DFT results

Within rev-vdW-DF2, a substitutional tantalum impurity at the tungsten site in SnWSe4 (space group P-6m2) (on 1 of 4 sublattice sites) is found to have a N(E) within ~0.4 eV of E_F of 0.376 states/eV per atom.

Within PBEsol, a neutral Al vacancy in C15 ScAl2 (space group Fd-3m) (24-atom cell) is found to have an average outward displacement of the defect's nearest neighbors of -0.100 Å and a largest atomic shift in the host crystal of 0.111 Å.

Neutral bismuth on the selenium site (site 2 of 4) in a sheet of BiSb3Se4Te2 (20-site supercell) was studied in PBEsol (remark: doubtful: the moment doesn't fit the electron count, so bands are partly filled on this k-mesh), where its net magnetic moment of the simulation cell (spin only) equals 0.753 Bohr magnetons and its largest local magnetic moment (spin contribution) equals 0.084 Bohr magnetons.

A (001) film of AgLi (thickness: approx. 9 Å) was studied in PBEsol (remark: doubtful), where its N(E) within ~0.2 eV of E_F equals 0.271 states/eV per atom.

InGa4AlN6 (space group P3m1) was studied in HSE06@PBE, where its calculated widest gap in the density of states around E_F equals 1.856 eV and its calculated energy of the lowest unoccupied state relative to the highest occupied state equals 1.856 eV.

Within PBE, SnPbTe2(11-20) (space group R-3m) (4.6 Å slab) is found to have an electron affinity (EA) of 3.7 eV.

A substitutional arsenic impurity at the silicon site in Cu2LaSi2 (space group I4/mmm) (on 1 of 10 sublattice sites) was studied in SevenNet-0 (machine-learned potential), where its energy of substitution equals -0.4 eV.

Within PBEsol, MnP-type nickel monosilicide(001) (11.2 Å slab) is found to have a N(E) within ~0.2 eV of E_F of 0.388 states/eV per atom.

L12 Pd3Ti was studied in WC, where its Fermi velocity averaged over the Fermi surface equals 2.553 10⁵ m/s.

A substitutional arsenic impurity at the silicon site in barium disilicide (space group P6/mmm) (on 1 of 24 sublattice sites) was studied in r2SCAN, where its N(E) within ~0.4 eV of E_F equals 0.490 states/eV per atom.

Within PET-OMAD-S (machine-learned potential), MoHfAs2(010) (space group Imm2) (5.3 Å slab) is found to have a specific surface energy of 2.1 J/m².

A sheet of SnGeSe2 (space group P21/m) (1 layer) was studied in rev-vdW-DF2, where its mean NN distance equals 2.633 Å, its thickness t measured between outermost atomic centres equals 8.421 Å, its a equals 4.062 Å and its cell parameter along the b axis equals 4.421 Å.

Within optB88-vdW, Ti2Si3Ge(100) (space group C2) (4.2 Å slab) is found to have a work function of 4.5 eV.

A substitutional cobalt impurity at the ruthenium site (next to 3 Pt and 9 Ru) in PtRhRu2 (space group P3m1) (6.25% Co-doped) was studied in PBEsol, where its a equals 2.698 Å, its cell length c equals 17.43 Å, its average distance from the impurity site to the 12 nearest atoms equals 2.664 Å and its per-atom volume change ΔV/V_0 equals -0.643 %.

TiZrHf2O8 (space group I-4) was studied in PBEsol (remark: doubtful: the cell and its end members may not have kept one structure), where its energy relative to the composition-weighted average of HfZrO4 and HfTiO4 in their I41/a forms equals 3.828 meV/atom.

Within HSE06, a neutral vacant phosphorus site in Ag6Sc3Na3As4P2 (space group P321) (36-site supercell) is found to have a calculated widest gap in the density of states around E_F of 0.206 eV and a calculated energy of the lowest unoccupied state relative to the highest occupied state of 0.000 eV.